First-principles data

Compound & Space group & Case & Functional & Surface energy γ̄ (mean of top and bottom surfaces) [J/m^2] & Mean surface stress (fxx + fyy)/2 (tension positive) [N/m] \\
\hline
SrCu2GeS4 (0001) & #154 & a half layer of Sr termination above S & DFT (r2SCAN) & 0.57 & 0.4 \\
Zr2SbP & P63/mmc & (0001) surface, ending in Zr over P and, on the other side, ending in Sb over Zr & DFT (r2SCAN) & 2.06 & 3.4 \\